Computed values

hybrid DFT (HSE06) predicts that Ca on Al's site next to Zr on Al's site in wurtzite AlN (P63mc) (charge +1, spin 1/2, about C1 symmetry, nucleus: N with 4 Al at 1.85 to 1.91 Å, 2.78 Å from the atom with the most spin) has an isotropic hyperfine parameter A$_{iso}$ of ¹⁴N of 3.43 MHz, an axial part b of the ¹⁴N hyperfine interaction (A∥ = a$_{iso}$ + 2b) of 3.08 MHz, a ¹⁴N nuclear quadrupole coupling constant of 0.10 MHz, a N↑ − N↓ in the atom's Voronoi cell of 0.053 electrons, an atomic s spin population ρ$_s$ (PAW sphere) of 0.002 electrons and a local p-channel spin population (PAW-sphere projection) of 0.040 electrons. PBEsol on HSE06 geometries gives the Mg$_{Ga}$–B$_{Ga}$ complex in wurtzite gallium nitride (P6$_3$mc) (charge 0, spin 1/2, about C1 symmetry, nucleus: N with 4 Ga at 1.94 to 1.96 Å, 2.97 Å from the atom with the most spin) an isotropic hyperfine parameter A$_{iso}$ of ¹⁴N of 2.91 MHz, an axial part b of the ¹⁴N hyperfine interaction (A∥ = a$_{iso}$ + 2b) of 3.13 MHz, a ¹⁴N nuclear quadrupole coupling constant of 0.24 MHz and a N↑ − N↓ in the atom's Voronoi cell of 0.058 electrons. r2SCAN on HSE06 geometries gives C on B's site next to interstitial H in h-BN (P63/mmc) (at the measured lattice, charge +1, spin 1/2, about C3v symmetry, nucleus: N with 3 B at 1.43 to 1.46 Å, 3.23 Å from the atom with the most spin, mean of 3 alike) (remark: this charge is never the stable one; in a test radical the isotropic part was over 25% off the all-electron value) an isotropic hyperfine parameter A$_{iso}$ of ¹⁴N of 2.02 MHz and an axial part b of the ¹⁴N hyperfine interaction (A∥ = a$_{iso}$ + 2b) of 1.72 MHz.